Relaxed structures from a DFT study of the aqueous cleavage of the Sn-O bond of SnF3-OSi(OH)3 (a cluster model of a silicate of Sn) by water; 3 further explicit waters, hydrolysis

They can include metastable forms and fragments. Learned potentials proposed many of the starting structures.

The reactants' complex (3 F, 11 H, 8 O, 1 Si and 1 Sn atoms, singlet), relaxed in B3LYP-D4 in a continuum of water:
24
pbc="F F F"
O 0.251 -0.654 -2.456
Si 0.054 -1.796 -1.281
O -1.411 -2.53 -1.366
O 1.213 -2.914 -1.579
O 0.24 -1.019 0.118
Sn -0.946 -0.378 1.593
F -2.564 -1.269 0.8
F -0.57 -1.912 2.795
F -2.04 0.499 2.996
O 0.34 1.849 -1.426
O 0.759 0.648 2.37
O 2.146 1.888 0.633
O -1.428 1.366 0.411
H 0.233 -0.905 -3.391
H -2.065 -2.208 -0.712
H 1.183 -3.753 -1.095
H 0.197 2.576 -2.051
H 0.345 1.011 -1.953
H 1.341 1.154 1.676
H 0.573 1.262 3.102
H 1.593 1.9 -0.186
H 2.948 1.394 0.401
H -0.762 1.619 -0.315
H -1.629 2.171 0.919

The products' complex (3 F, 11 H, 8 O, 1 Si and 1 Sn atoms, singlet), relaxed in B3LYP-D4 in a continuum of water:
24
pbc="F F F"
O 1.263 -2.004 -2.175
Si -0.332 -1.708 -2.255
O -0.836 -2.412 -3.635
O -1.185 -2.283 -0.991
O -0.608 -0.067 -2.24
Sn 1.309 0.186 1.324
F 2.351 1.863 1.549
F 0.003 -1.336 1.213
F 2.3 -0.724 2.78
O -1.979 2.123 1.619
O 0 1.281 -0.005
O -0.014 0.899 2.902
O 2.358 -0.553 -0.223
H 1.746 -1.491 -1.467
H -2.134 3.073 1.746
H -0.87 -1.997 -0.104
H -0.27 0.803 -0.842
H -2.858 1.709 1.6
H -0.823 1.645 0.418
H -0.232 0.462 -2.962
H 0.415 1.454 3.578
H -0.822 1.4 2.581
H -1.781 -2.413 -3.85
H 3 0.092 -0.562
